Calculated properties

| Formula | System | Functional | Remark | Highest occupied level of the slab's upper half (relative to vacuum) [eV] | Lowest unoccupied level of the slab's upper half (relative to vacuum) [eV] |
|---|---|---|---|---|---|
| previously adsorbate-free (-111) face of monoclinic-phase HfO2 in which 6.9 oxygen atoms per nm² have been exchanged for sulfur | simulation cell with a 1.31 nm² cross-section parallel to the surface | r²SCAN+rVV10 | a rebuilt layer, which a real surface needn't reach | -7.08 | -4.08 |